Compound, Space group, System, Method, Remark, Result
Na4Br3Cl, Pm-3m, on the lattice of Ag4Br3Cl, PET-MAD-S 1.6 (machine-learned potential), -, lowest optical phonon at the zone centre (negative if imaginary) 58.19 cm⁻¹
orthorhombic ordered Ta0.5Nb0.5P, "Pmma, no. 51", -, SevenNet-l3i5 (machine-learned potential), -, lowest optical phonon at the zone centre (negative if imaginary) -84.73 cm⁻¹
cubic PtAg4, "Im-3m, no. 229", -, PET-OMat-S (machine-learned potential), -, lowest optical phonon at the zone centre (negative if imaginary) -33.63 cm⁻¹
tetragonal SnCoPF, "P4/mmm, no. 123", -, CHGNet 0.3.0 (machine-learned potential), -, lowest optical phonon at the zone centre (negative if imaginary) -252.0 cm⁻¹
hexagonal InP (indium monophosphide), "P6_3mc, no. 186", at the lattice parameters of InAs, MACE-MPA-0 (machine-learned potential), -, lowest optical phonon at the zone centre (negative if imaginary) 64.08 cm⁻¹
CuAlSSe, R3m, -, r²SCAN, -, lowest optical phonon at the zone centre (negative if imaginary) 60.09 cm⁻¹
wurtzite cadmium(II) sulfide, "P6_3mc, no. 186", (0001) plane strained biaxially by -1%, GGA-PBEsol, -, lowest optical phonon at the zone centre (negative if imaginary) 40.93 cm⁻¹
VS2 (vanadium(IV) sulfide), -, "two-dimensional crystal, +3% in-plane uniaxial strain perpendicular to the shortest lattice vector", r²SCAN, -, lowest optical phonon at the zone centre (negative if imaginary) 183.7 cm⁻¹
orthorhombic GaAl2AsSb2, "Imm2, no. 44", -, r²SCAN, -, lowest optical phonon at the zone centre (negative if imaginary) 69.72 cm⁻¹
hexagonal chromium disilicide, -, -, LDA, -, lowest optical phonon at the zone centre (negative if imaginary) 209.9 cm⁻¹
rhombohedral Ca2NCl (calcium nitride chloride), "R-3m, no. 166", -, GGA-PBEsol, -, lowest optical phonon at the zone centre (negative if imaginary) 130.0 cm⁻¹; mean electronic relative permittivity 4.743
Bi2S3, R-3m, -, PBE+D3(BJ), -, lowest optical phonon at the zone centre (negative if imaginary) 43.25 cm⁻¹
tetragonal GaHF2, "P4/mmm, no. 123", -, GGA-PBE, doubtful, lowest optical phonon at the zone centre (negative if imaginary) 67.35 cm⁻¹
tetragonal TiWO5, "I4mm, no. 107", -, PET-OMAD-S+D3(BJ) (machine-learned potential), -, lowest optical phonon at the zone centre (negative if imaginary) -188.0 cm⁻¹
low cristobalite (silicon(IV) oxide), -, under 6 GPa, r²SCAN+rVV10, -, lowest optical phonon at the zone centre (negative if imaginary) 91.64 cm⁻¹
tetragonal LaMnAl2, "P4/mmm, no. 123", -, MACE-MPA-0 (machine-learned potential), -, lowest optical phonon at the zone centre (negative if imaginary) 100.3 cm⁻¹
tetragonal TiCoCuAl, "P4mm, no. 99", -, GGA-PBE, -, lowest optical phonon at the zone centre (negative if imaginary) 141.3 cm⁻¹
monoclinic KH2PO3S, "Cm, no. 8", "(100) biaxial strain, ε∥ = +3%, ε⊥ = 0", GGA-PBEsol, -, lowest optical phonon at the zone centre (negative if imaginary) 64.94 cm⁻¹; mean electronic relative permittivity 2.696; long-wavelength refractive index (mean over directions) 1.642
ReSTe, F-43m, -, r²SCAN, -, lowest optical phonon at the zone centre (negative if imaginary) 91.78 cm⁻¹
tetragonal ordered Mg0.2Cd0.8Se0.4Te0.6, "I-4m2, no. 119", -, PET-MAD-S 1.6 (machine-learned potential), -, lowest optical phonon at the zone centre (negative if imaginary) 28.90 cm⁻¹
tetragonal TiWRu2, "P4/mmm, no. 123", -, PET-OMat-S (machine-learned potential), -, lowest optical phonon at the zone centre (negative if imaginary) 128.0 cm⁻¹
tetragonal SiGe2N4, "I-42d, no. 122", (001) plane strained biaxially by -0.5%, GGA-PBEsol, -, lowest optical phonon at the zone centre (negative if imaginary) 167.4 cm⁻¹; mean electronic relative permittivity 5.340; long-wavelength refractive index (mean over directions) 2.311; birefringence (extraordinary less ordinary index) 0.002
La3Zr3In2C2, P-4m2, -, MACE-MPA-0 (machine-learned potential), -, lowest optical phonon at the zone centre (negative if imaginary) -240.4 cm⁻¹
trigonal Ti2HfCN2, "P-3m1, no. 164", -, PET-OMat-S (machine-learned potential), -, lowest optical phonon at the zone centre (negative if imaginary) 123.7 cm⁻¹